At the SevenNet-0 (machine-learned potential) level, GaIrHfMg (F-43m) shows a volume of 17.5 Å³/atom.

According to r2SCAN meta-GGA, Pt3Si2 (P-3m1) has a volume of 16.0 Å³/atom.

According to DFT-LDA, Al3Ag (P2_1/m) has a density of states within about 0.2 eV of the Fermi level of 0.345 states/eV per atom.

At the PET-OMat-S (machine-learned potential) level, Zn2CaBaGe2 (Imm2) shows a volume of 25.6 Å³/atom.

According to HSE06 hybrid DFT, ScAsO3 (R3m) has a mean electron mass of 0.98 m_e.

According to HSE06 hybrid DFT, Sn3AsO4F3 (R3) (lattice fixed to that of Sn3PO4F3) has a calculated band gap of 4.47 eV.

According to HSE06+D3(BJ), In4Se3S3 (Cm) has a hole mass (harmonic mean over directions) of 0.611 m_e, a highest zone-centre vibration of the computed cell of 310.2 cm⁻¹ and an energy of mixing from In2S3 and In2Se3 in the Cm structure of 6.784 meV/atom.

At the r2SCAN+D3(BJ) level, AlSe (R-3m) (remark: without LO-TO splitting) shows a top optical phonon of 467 cm-1.

At the HSE06 hybrid DFT level, AlInPSb (Pmm2) ((001) biaxial strain, ε = -3%) shows a calculated band gap of 0.81 eV.

According to r2SCAN meta-GGA, SrGe4O9 (C2) (lattice fixed to that of CaGe4O9) has a static permittivity of 11.2.

At the PET-MAD-S 1.6 (machine-learned potential) level, RhSn2 (Fm-3m) (-2% biaxial strain in the (001) plane) shows a lowest optical phonon at the zone centre (negative if imaginary) of 136.5 cm⁻¹.

According to HSE06 hybrid DFT, Nb2HfC2N (P3m1) has a density of states within about 0.2 eV of the Fermi level of 0.263 states/eV per atom.

At the r2SCAN+D3(BJ) level, SiSTe (R-3m) ((0001) biaxial strain, ε = +0.75%) shows a strain normal to the (0001) plane of -0.228 %.

According to rev-vdW-DF2, TiAu2 (P2/m) has a net moment of 0.42 μB/atom.

According to r2SCAN meta-GGA, V3Fe (Pm-3n) (remark: without LO-TO splitting) has a top optical phonon of 369 cm-1.

At the PET-OMAD-S (machine-learned potential) level, Ba5Te3SSe (Cm) (strained +1.8% in shear between [001] and [010]) shows a lowest optical phonon at the zone centre (negative if imaginary) of 44.18 cm⁻¹.

At the GGA-PBEsol level, Hg4S2SeTe (I-4) shows an energy of formation of -0.18 eV/atom.

According to DFT-LDA, Pb2ZnCdSbP3 (P1) (P = 8 GPa) has a density of states within about 0.2 eV of the Fermi level of 0.046 states/eV per atom.

At the r2SCAN meta-GGA level, AlGaInP3 (C222_1) shows a hole mass (harmonic mean over directions) of 0.274 m_e.

According to MACE-MPA-0+D3(BJ) (machine-learned potential), CaSrSb (I4/mmm) has a volume of 33.2 Å³/atom.

According to HSE06 hybrid DFT, SrSnTe2 (Cm) has a calculated band gap of 1.06 eV.

At the r2SCAN+rVV10 level, NiPt2Mg (Cmmm) (strained +2.25% in shear between [010] and [100]) shows a calculated band gap of 0.00 eV.

At the r2SCAN+rVV10 level, PtSn2Hf2S10 (P-3m1) shows a mean electron mass of 0.53 m_e.

According to PET-OMAD-S (machine-learned potential), Ga4InP3As2 (Imm2) has an elastic Debye temperature of 326.5 K.